Q: What does r2SCAN give for ScZrCo in No. 8?
A: The shear modulus of elasticity is 41.1 GPa, the modulus of elasticity is 107 GPa, the Poisson's ratio is 0.30, the D_calc is 5.70 g/cm^3, the bulk modulus −V(∂P/∂V) is 86.9 GPa and the universal anisotropy factor A_U is 0.13.

Q: What does r2SCAN give for AgVAsO6 in No. 15?
A: The shear modulus of elasticity is 49.7 GPa, the modulus of elasticity is 130 GPa, the Poisson's ratio is 0.30, the D_calc is 5.44 g/cm^3, the bulk modulus −V(∂P/∂V) is 92.1 GPa and the universal anisotropy factor A_U is 1.4.

Task: estimate the r2SCAN result for Ag2Mn2AlS6 in C2/m.
Answer: shear modulus of elasticity 22.1 GPa, modulus of elasticity 59.1 GPa, Poisson's ratio 0.34, D_calc 4.45 g/cm^3, bulk modulus −V(∂P/∂V) 52.3 GPa and universal anisotropy factor A_U 4.3

Q: What does r2SCAN+rVV10 give for MgGa2Te4 in No. 166?
A: The shear modulus of elasticity is 16.7 GPa, the modulus of elasticity is 42.3 GPa, the Poisson's ratio is 0.26, the D_calc is 5.21 g/cm^3, the bulk modulus −V(∂P/∂V) is 28.3 GPa and the universal anisotropy factor A_U is 0.77.

Task: estimate the r2SCAN result for Eu2Rh5B4 in No. 69.
Answer: shear modulus of elasticity 92.9 GPa, modulus of elasticity 237 GPa, Poisson's ratio 0.28, D_calc 9.33 g/cm^3, bulk modulus −V(∂P/∂V) 174 GPa and universal anisotropy factor A_U 0.19

Task: estimate the r2SCAN result for VCo4Ga5 in P4/mmm.
Answer: shear modulus of elasticity 89.7 GPa, modulus of elasticity 226 GPa, Poisson's ratio 0.26, D_calc 8.62 g/cm^3, bulk modulus −V(∂P/∂V) 157 GPa and universal anisotropy factor A_U 0.66

Task: estimate the r2SCAN result for Y2W2Si2C in C2/m.
Answer: shear modulus of elasticity 84.0 GPa, modulus of elasticity 213 GPa, Poisson's ratio 0.27, D_calc 8.29 g/cm^3, bulk modulus −V(∂P/∂V) 153 GPa and universal anisotropy factor A_U 0.69

Task: estimate the r2SCAN result for Al4GeS7 in No. 31.
Answer: shear modulus of elasticity 14.1 GPa, modulus of elasticity 35.8 GPa, Poisson's ratio 0.27, D_calc 2.34 g/cm^3, bulk modulus −V(∂P/∂V) 25.8 GPa and universal anisotropy factor A_U 1.1

Task: estimate the r2SCAN result for LaPd6Sn in P4/mmm.
Answer: shear modulus of elasticity 47.3 GPa, modulus of elasticity 127 GPa, Poisson's ratio 0.34, D_calc 10.7 g/cm^3, bulk modulus −V(∂P/∂V) 136 GPa and universal anisotropy factor A_U 0.20

Task: estimate the r2SCAN result for Ta4VRu5 in No. 123.
Answer: shear modulus of elasticity 78.8 GPa, modulus of elasticity 215 GPa, Poisson's ratio 0.36, D_calc 13.9 g/cm^3, bulk modulus −V(∂P/∂V) 261 GPa and universal anisotropy factor A_U 0.30

Q: What does r2SCAN+rVV10 give for ScGeTe3 in No. 11?
A: The shear modulus of elasticity is 8.2 GPa, the modulus of elasticity is 22.9 GPa, the Poisson's ratio is 0.40, the D_calc is 5.69 g/cm^3, the bulk modulus −V(∂P/∂V) is 38.3 GPa and the universal anisotropy factor A_U is 11.

Q: What does r2SCAN+rVV10 give for C13H14BN3O in No. 1?
A: The shear modulus of elasticity is 5.6 GPa, the modulus of elasticity is 14.4 GPa, the Poisson's ratio is 0.28, the D_calc is 1.29 g/cm^3, the bulk modulus −V(∂P/∂V) is 10.7 GPa and the universal anisotropy factor A_U is 1.3.

Q: What does r2SCAN+rVV10 give for ordered CaTe0.5Se0.5 in No. 166?
A: The shear modulus of elasticity is 31.7 GPa, the modulus of elasticity is 77.7 GPa, the Poisson's ratio is 0.22, the D_calc is 4.14 g/cm^3, the bulk modulus −V(∂P/∂V) is 47.0 GPa and the universal anisotropy factor A_U is 0.44.

Q: What does r2SCAN give for Sn3O4 in No. 55?
A: The shear modulus of elasticity is 16.9 GPa, the modulus of elasticity is 44.6 GPa, the Poisson's ratio is 0.32, the D_calc is 6.03 g/cm^3, the bulk modulus −V(∂P/∂V) is 16.1 GPa and the universal anisotropy factor A_U is 18.

Task: estimate the r2SCAN result for NiMn5S8 in No. 216.
Answer: shear modulus of elasticity 26.7 GPa, modulus of elasticity 71.6 GPa, Poisson's ratio 0.34, D_calc 3.94 g/cm^3, bulk modulus −V(∂P/∂V) 73.8 GPa and universal anisotropy factor A_U 1.2

Q: What does r2SCAN+rVV10 give for C4H6CdO2S4 in No. 15?
A: The shear modulus of elasticity is 9.8 GPa, the modulus of elasticity is 24.8 GPa, the Poisson's ratio is 0.26, the D_calc is 2.47 g/cm^3, the bulk modulus −V(∂P/∂V) is 16.9 GPa and the universal anisotropy factor A_U is 0.81.

Q: What does r2SCAN give for Sc9Te2 in No. 36?
A: The shear modulus of elasticity is 37.9 GPa, the modulus of elasticity is 95.2 GPa, the Poisson's ratio is 0.25, the D_calc is 4.15 g/cm^3, the bulk modulus −V(∂P/∂V) is 64.5 GPa and the universal anisotropy factor A_U is 0.54.

Q: What does r2SCAN give for Zr2As3Se in P4mm?
A: The shear modulus of elasticity is 64.2 GPa, the modulus of elasticity is 163 GPa, the Poisson's ratio is 0.27, the D_calc is 6.90 g/cm^3, the bulk modulus −V(∂P/∂V) is 116 GPa and the universal anisotropy factor A_U is 0.20.

Task: estimate the r2SCAN result for Nb2Cu2GeSi in No. 99.
Answer: shear modulus of elasticity 95.4 GPa, modulus of elasticity 244 GPa, Poisson's ratio 0.28, D_calc 7.99 g/cm^3, bulk modulus −V(∂P/∂V) 186 GPa and universal anisotropy factor A_U 0.45

Experimentally, CaSb4O4(SO4)2(OH)2·2H2O (C2/c) has a density of 4 g/cm³ (peretaite, measured specific gravity).
Task: estimate the r2SCAN+rVV10 result for peretaite (CaSb4O4(SO4)2(OH)2·2H2O).
Answer: shear modulus of elasticity 21.3 GPa, modulus of elasticity 55.6 GPa, Poisson's ratio 0.30, D_calc 4.14 g/cm^3, bulk modulus −V(∂P/∂V) 44.8 GPa and universal anisotropy factor A_U 1.3

Q: What does r2SCAN give for Ca2CoSi2 in No. 12?
A: The shear modulus of elasticity is 44.1 GPa, the modulus of elasticity is 106 GPa, the Poisson's ratio is 0.20, the D_calc is 3.26 g/cm^3, the bulk modulus −V(∂P/∂V) is 57.0 GPa and the universal anisotropy factor A_U is 0.90.

Q: What does r2SCAN give for In3GaP4 in P-43m?
A: The shear modulus of elasticity is 38.5 GPa, the modulus of elasticity is 98.0 GPa, the Poisson's ratio is 0.27, the D_calc is 4.60 g/cm^3, the bulk modulus −V(∂P/∂V) is 72.3 GPa and the universal anisotropy factor A_U is 0.57.

Q: What does r2SCAN+U+rVV10 give for Cs4Mn3Cl10 in No. 139?
A: The shear modulus of elasticity is 11.7 GPa, the modulus of elasticity is 31.1 GPa, the Poisson's ratio is 0.33, the D_calc is 3.62 g/cm^3, the bulk modulus −V(∂P/∂V) is 30.1 GPa and the universal anisotropy factor A_U is 1.9.

Task: estimate the r2SCAN result for Hf2In2C in No. 166.
Answer: shear modulus of elasticity 59.4 GPa, modulus of elasticity 151 GPa, Poisson's ratio 0.27, D_calc 10.2 g/cm^3, bulk modulus −V(∂P/∂V) 111 GPa and universal anisotropy factor A_U 1.5

In experiments on Rh (Fm-3m), the shear modulus is 153 GPa and the bulk modulus is 270.4 GPa (measurement temperature between 1 and 300 K). In experiments on Rh (ccp, Fm-3m), the density is 12.41 g/cm³ (293 K). In experiments on Rh (fcc, Fm-3m), the Young's modulus is 379 GPa and the Poisson's ratio is 0.26 (298 K, annealed).
Q: What does r2SCAN give for Rh in No. 166?
A: The shear modulus of elasticity is 128 GPa, the modulus of elasticity is 334 GPa, the Poisson's ratio is 0.30, the D_calc is 12.4 g/cm^3, the bulk modulus −V(∂P/∂V) is 282 GPa and the universal anisotropy factor A_U is 0.32.

Q: What does r2SCAN give for Ho6Co2Ga in Immm?
A: The shear modulus of elasticity is 31.8 GPa, the modulus of elasticity is 80.7 GPa, the Poisson's ratio is 0.27, the D_calc is 9.18 g/cm^3, the bulk modulus −V(∂P/∂V) is 58.0 GPa and the universal anisotropy factor A_U is 0.05.

Task: estimate the r2SCAN result for LaYMo2Si2C in Cm.
Answer: shear modulus of elasticity 67.7 GPa, modulus of elasticity 173 GPa, Poisson's ratio 0.28, D_calc 6.24 g/cm^3, bulk modulus −V(∂P/∂V) 131 GPa and universal anisotropy factor A_U 0.66

Task: estimate the r2SCAN result for Hf2GeP in P63/mmc.
Answer: shear modulus of elasticity 74.2 GPa, modulus of elasticity 188 GPa, Poisson's ratio 0.27, D_calc 10 g/cm^3, bulk modulus −V(∂P/∂V) 132 GPa and universal anisotropy factor A_U 0.92

Task: estimate the r2SCAN result for La3Au4Zn4 in No. 71.
Answer: shear modulus of elasticity 16.0 GPa, modulus of elasticity 45.1 GPa, Poisson's ratio 0.41, D_calc 10.2 g/cm^3, bulk modulus −V(∂P/∂V) 81.2 GPa and universal anisotropy factor A_U 5.3

Task: estimate the r2SCAN result for Sr4LaMg5 in No. 123.
Answer: shear modulus of elasticity 13.4 GPa, modulus of elasticity 33.6 GPa, Poisson's ratio 0.25, D_calc 2.83 g/cm^3, bulk modulus −V(∂P/∂V) 22.2 GPa and universal anisotropy factor A_U 2.1

Task: estimate the r2SCAN+rVV10 result for C7H5N3O2 in No. 2.
Answer: shear modulus of elasticity 7.0 GPa, modulus of elasticity 18.3 GPa, Poisson's ratio 0.30, D_calc 1.60 g/cm^3, bulk modulus −V(∂P/∂V) 12.5 GPa and universal anisotropy factor A_U 9.1

Q: What does r2SCAN give for MnFeCo2 in No. 44?
A: The shear modulus of elasticity is 106 GPa, the modulus of elasticity is 265 GPa, the Poisson's ratio is 0.24, the D_calc is 8.06 g/cm^3, the bulk modulus −V(∂P/∂V) is 173 GPa and the universal anisotropy factor A_U is 0.57.